{"compound": "OH-terminated α-cristobalite SiO2(101) with 4.9 single Si-OH groups per nm²", "system": "band of the Si-O stretch of OH bonded to Hf and Si (one mode per cell) at the reacting site before the step O-Hf(OMe)3* → O-HfH(OMe)2* + H2C=O (earlier: Hf(OMe)4 monomer binds at O-H and loses OMe as MeOH), 1.6 nm² supercell", "method": "PBEsol", "remark": "not checked against measurements", "infrared intensity (per cell, field normal to the surface) [km/mol]": 63}
{"compound": "bare (110)-oriented W", "system": "band of the W-C stretch of CH bonded to two C and W (mixed with the skeletal bend at CH bonded to two C and W; skeletal bend at C bonded to two C, N and two W; the higher in wavenumber of 2 such; one mode per cell) at the reacting site after the step aniline → NHPh* + H* (aniline dissociates at a bond to H), 1.1 nm² supercell", "method": "rev-vdW-DF2", "remark": "not checked against measurements; the product may have lower forms", "infrared intensity (per cell, field normal to the surface) [km/mol]": 0.0}
{"compound": "amorphous InGaZnO4 surface model (OH coverage = 6.9 nm⁻²)", "system": "band of the Al-Cl stretch of Cl bonded to Al (one mode per cell) at the reacting site before the step O-H* + O-AlCl2* → (O)2AlCl* + HCl (earlier: AlCl3 monomer binds at O-H and loses Cl as HCl), 1.2 nm² supercell", "method": "rev-vdW-DF2", "remark": "not checked against measurements; one small patch, and a learned potential made the glass; other bonds also changed, which the equation doesn't show", "infrared intensity (per cell, field normal to the surface) [km/mol]": 41}
{"compound": "β-Si3N4(0001) with 6.0 NH2 and 6.0 NH per nm²", "system": "band of the rock of NH2 bonded to Si (2 modes per cell) at the reacting site after the step N-H* + Si(nPr)Cl3 → N-Si(nPr)Cl2* + HCl, 1.5 nm² cell", "method": "PBEsol", "remark": "not checked against measurements; the product may have lower forms; rough, from few k-points", "infrared intensity (per cell, summed over both in-plane directions) [km/mol]": 250}
{"compound": "H-terminated Si(100)-(2×1) (one H per dimer atom)", "system": "band of the antisymmetric deformation of CH3 bonded to C (mixed with the C-O stretch of O bonded to C and Ir; 9 modes per cell) at the reacting site after the step Si-H* + Ir(acac)3 → Si-Ir(acac)2* + Hacac, 1.2 nm² supercell", "method": "PBEsol", "remark": "not checked against measurements; the product may have lower forms", "infrared intensity (per cell, field normal to the surface) [km/mol]": 30}
{"compound": "bare (110)-oriented Mo", "system": "band of the symmetric Mo-Si stretch of SiH bonded to three Mo (one mode per cell) at the reacting site after the step SiH4 → SiH3* + H*, 1.1 nm² supercell", "method": "PBEsol", "remark": "not checked against measurements; the product may have lower forms", "infrared intensity (per cell, field normal to the surface) [km/mol]": 2.7}
{"compound": "Ge(100)-(2×1), with one OH and one H on each dimer, and every OH on the same side of the row", "system": "band of the Ge-H stretch of GeH bonded to three Ge (one mode per cell) at the reacting site after the step O-H* + Hf(NMe2)4 → O-Hf(NMe2)3* + HNMe2, 1.3 nm² cell", "method": "PBEsol", "remark": "not checked against measurements; another conformer than in r2SCAN+rVV10; the product may have lower forms", "infrared intensity (per cell, field normal to the surface) [km/mol]": 10}
{"compound": "otherwise H-covered 3C-SiC(001)-2×1", "system": "band of the bend of SiH bonded to two C and Si (the higher in wavenumber of 2 such; one mode per cell) beside the reacting site before the step C2H2(g) → C2H2* (at the two atoms of one dimer (bare Si and bare Si)), 1.5 nm² cell", "method": "PBEsol", "remark": "not checked against measurements; less sure, as it couples to atoms that were held", "infrared intensity (per cell, field normal to the surface) [km/mol]": 0.0}
{"compound": "hydroxylated α-Al2O3(0001) (15.3 bridging OH/nm²)", "system": "band of the bend of OH bonded to two Al (mixed with the rock of CH3 bonded to Al; the 2nd highest in wavenumber of 3 such; 2 modes per cell) at the reacting site after the step O-SiMe3* + Al2Me6 → O-Al2Me5* + SiMe4 (earlier: SiMe3(NMe2) binds at O-H and loses NMe2 as HNMe2), 1.4 nm² supercell", "method": "PBEsol", "remark": "not checked against measurements; the product may have lower forms; less sure, as it couples to atoms that were held", "infrared intensity (per cell, field normal to the surface) [km/mol]": 12}
{"compound": "aminated monoclinic HfO2(001), with 3.8 bridging NH2 and 3.8 bridging OH per nm²", "system": "band of the wag of NH2 bonded to two Hf (2 modes per cell) at the reacting site after the step N-H* + HfCl4 → N-HfCl3* + HCl, 1.1 nm² cell", "method": "PBEsol", "remark": "not checked against measurements; the product may have lower forms", "infrared intensity (per cell, field normal to the surface) [km/mol]": 12}
{"compound": "Si0.5Ge0.5(100) dimer row with OH on Si and H on Ge in every dimer, alternating side to side", "system": "band of the Mo-O stretch of O bonded to Mo and Si (mixed with the Si-O stretch of O bonded to Mo and Si; one mode per cell) at the reacting site after the step O-H* + MoO2Cl2 → O-MoO2Cl* + HCl, 1.2 nm² supercell", "method": "r²SCAN+rVV10", "remark": "not checked against measurements; one random arrangement of the alloy; the product may have lower forms", "infrared intensity (per cell, field normal to the surface) [km/mol]": 140}
{"compound": "bare GaAs(110)", "system": "band of the rock of CH3 bonded to Si (mixed with the antisymmetric Si-C stretch of CH3 bonded to Si; the 3rd highest in wavenumber of 3 such; 3 modes per cell) at the reacting site after the step SiMe3(NMe2) → SiMe3* + NMe2*, 1.4 nm² cell", "method": "PBEsol", "remark": "not checked against measurements; the product may have lower forms", "infrared intensity (per cell, field normal to the surface) [km/mol]": 0.2}
{"compound": "cubic (zinc-blende) ZnS(110) with H2S adsorbed two-thirds molecularly and one-third dissociatively as SH and H, at one molecule per surface Zn site", "system": "band of the wag of SH2 bonded to Zn (mixed with the rock of SH2 bonded to Zn; the higher in wavenumber of 2 such; 2 modes per cell) at the reacting site before the step S-H* + MoO2Cl2 → S-MoO2Cl* + HCl, 1.2 nm² supercell", "method": "PBEsol", "remark": "not checked against measurements; rough, from few k-points", "infrared intensity (per cell, summed over both in-plane directions) [km/mol]": 31}